Task: estimate the PET-OMat-S (machine-learned potential) result for ScIn₅B₂N₈ [No. 156] (remark: without LO-TO splitting).
Answer: highest zone-center phonon frequency 1218 cm-1

Task: estimate the r²SCAN result for RhNiAl [No. 156] (remark: doubtful; without LO-TO splitting).
Answer: highest zone-center phonon frequency 374 cm-1

Task: estimate the HSE06+D3(BJ) result for C₃H₃N₃S₃ [No. 2] (under an applied pressure of 1 GPa) (remark: without LO-TO splitting).
Answer: highest zone-center phonon frequency 3386 cm-1

Task: estimate the SevenNet-0 (machine-learned potential) result for NaAu₃HfTe₄ [No. 215] (remark: without LO-TO splitting).
Answer: highest zone-center phonon frequency 170 cm-1

Q: What does LDA give for CoPdAs [No. 62] (remark: without LO-TO splitting)?
A: The highest zone-center phonon frequency is 322 cm-1.

Q: What does r²SCAN give for AlGa [R-3m] (-1.5% biaxial strain in the (0001) plane) (remark: doubtful: the k-mesh, or the interpolation on it, may be too coarse; without LO-TO splitting)?
A: The highest zone-center phonon frequency is 274 cm-1.

Task: estimate the MACE-MPA-0 (machine-learned potential) result for Ni₇Sn₃ [No. 12] (remark: without LO-TO splitting).
Answer: highest zone-center phonon frequency 236 cm-1

Task: estimate the PET-MAD-S 1.6 (machine-learned potential) result for Ba₂IrCuIn₄ [No. 38] (remark: without LO-TO splitting).
Answer: highest zone-center phonon frequency 155 cm-1

Task: estimate the r²SCAN+D3(BJ) result for perfluoronaphthalene (C₁₀F₈) (remark: without LO-TO splitting).
Answer: highest zone-center phonon frequency 1686 cm-1

Q: What does rVV10 give for C₄H₈I₄Sn [No. 114] (under an applied pressure of 4.5 GPa) (remark: without LO-TO splitting)?
A: The highest zone-center phonon frequency is 3119 cm-1.

Task: estimate the GGA-PBEsol result for MnCo₃Te₂Se₂ [No. 35] (remark: without LO-TO splitting).
Answer: highest zone-center phonon frequency 311 cm-1

Task: estimate the PET-OMat-S (machine-learned potential) result for CoNi₅Ti [No. 107] (remark: without LO-TO splitting).
Answer: highest zone-center phonon frequency 274 cm-1

Task: estimate the PET-OMAD-S (machine-learned potential) result for CsKNa2Cd4P4 [I4mm] (remark: without LO-TO splitting).
Answer: highest zone-center phonon frequency 260 cm-1

Task: estimate the PET-OMAD-S (machine-learned potential) result for Ga₂AlNAs₂ [No. 164] (remark: without LO-TO splitting).
Answer: highest zone-center phonon frequency 270 cm-1

Task: estimate the SevenNet-0+D3(BJ) (machine-learned potential) result for Hf₄TiS₅Se₅ [No. 156] (remark: without LO-TO splitting).
Answer: highest zone-center phonon frequency 331 cm-1

Q: What does GGA-PBEsol give for Ca₃BiClBr₂ [No. 123] (remark: without LO-TO splitting)?
A: The highest zone-center phonon frequency is 240 cm-1.

Task: estimate the PET-OMat-S (machine-learned potential) result for Zr₈Ir₅RhPd₂ [No. 8] (remark: without LO-TO splitting).
Answer: highest zone-center phonon frequency 215 cm-1

Task: estimate the LDA result for Cr3Sn [Pm-3n] (remark: without LO-TO splitting).
Answer: highest zone-center phonon frequency 307 cm-1

Task: estimate the GGA-PBEsol result for BAl₂Sb₂As [No. 156] (remark: without LO-TO splitting).
Answer: highest zone-center phonon frequency 540 cm-1

Q: What does PET-OMat-S (machine-learned potential) give for Hf₈Cr [No. 139] (remark: without LO-TO splitting)?
A: The highest zone-center phonon frequency is 180 cm-1.

Q: What does GGA-PBEsol give for Zr₃TiC₂Ge₂ [No. 156] (remark: without LO-TO splitting)?
A: The highest zone-center phonon frequency is 591 cm-1.

Q: What does MACE-MPA-0 (machine-learned potential) give for NbAg₂ [No. 191] (remark: without LO-TO splitting)?
A: The highest zone-center phonon frequency is 171 cm-1.

Task: estimate the EAM (force field) result for Co₃AlCu₃ [No. 44] (remark: without LO-TO splitting).
Answer: highest zone-center phonon frequency 287 cm-1

Task: estimate the SevenNet-l3i5 (machine-learned potential) result for SbTaO₄ [No. 36] (remark: doubtful; without LO-TO splitting).
Answer: highest zone-center phonon frequency 923 cm-1

Q: What does SevenNet-l3i5 (machine-learned potential) give for TaIrNi₂ [No. 123] (remark: without LO-TO splitting)?
A: The highest zone-center phonon frequency is 230 cm-1.

Q: What does PET-MAD-S 1.6 (machine-learned potential) give for Rb₂AsSiH [No. 11] (remark: without LO-TO splitting)?
A: The highest zone-center phonon frequency is 1781 cm-1.

Q: What does SevenNet-l3i5+D3(BJ) (machine-learned potential) give for Sr₂PtH₄ [No. 139] (remark: without LO-TO splitting)?
A: The highest zone-center phonon frequency is 1981 cm-1.

Task: estimate the PET-OMat-S (machine-learned potential) result for TaHf₅O₁₂ [No. 12] (remark: without LO-TO splitting).
Answer: highest zone-center phonon frequency 746 cm-1

Q: What does PET-OMAD-S (machine-learned potential) give for Au2HgSiSe4 [Pmn21] (remark: without LO-TO splitting)?
A: The highest zone-center phonon frequency is 407 cm-1.

Q: What does PET-OMat-S (machine-learned potential) give for Ti₈Ru₃Pd [No. 123] (remark: without LO-TO splitting)?
A: The highest zone-center phonon frequency is 329 cm-1.

Q: What does GGA-PBEsol give for Hf2Rh2GaAl [P-6m2] (remark: without LO-TO splitting)?
A: The highest zone-center phonon frequency is 335 cm-1.

Task: estimate the PET-OMat-S (machine-learned potential) result for BaLa₂CdS₅ [No. 140] (remark: without LO-TO splitting).
Answer: highest zone-center phonon frequency 359 cm-1